| compound | case | method | remark | result |
|---|---|---|---|---|
| wurtzite GaN | antimony at the nitrogen position, charge 0 | r2SCAN | such values missed their lab check, which had only other elements | Ga 2p binding-energy shift from the defect-free crystal in the initial-state approximation (average of 4 atoms 2.4 Å from the defect center) 0.17 eV; Ga 2p E$_{B}$(defective) − E$_{B}$(pristine) in the initial-state picture for an atom 3.2 Å from the defect centre 0.19 eV |
| reaction dmbd* → CH3C(CH)C(CH2)CH3* + H* on Ru(0001) | dmbd: 2,3-dimethylbutadiene | harmonic transition-state theory on optB88-vdW//rev-vdW-DF2 | the same calculation in rev-vdW-DF2 missed its lab check on barriers | log10(k$_{f}$/s⁻¹) at 200 °C 11.4; log10(k$_{f}$/s⁻¹) at 300 °C 11.7; log10(k$_{f}$/s⁻¹) at 400 °C 11.9; log10(k$_{rev}$/s⁻¹) at 300 °C, per site at unit coverages 7.4; log10 of the reaction probability per gas-surface collision at 300 °C 0.0 |
| InMe3 adsorbed on hydroxylated rutile SnO2(110), with 4.7 terminal OH and 4.7 bridging OH per nm² | coverage 0.78 per nm², intact | rev-vdW-DF2//r²SCAN+rVV10 | not checked against measurements; depends on the slab's thickness; at best metastable, as a reacted form is lower in r2SCAN+rVV10 | energy of adsorption, negative when adsorption is favorable -0.68 eV |
| reaction CH$_{3}$O* → HCHO* + H* on Ru/Si-terminated CsCl-type RuSi(110) | - | RPBE//rev-vdW-DF2 | not checked against measurements | reaction energy relative to isolated adsorbed species, without coadsorbate interactions 0.76 eV |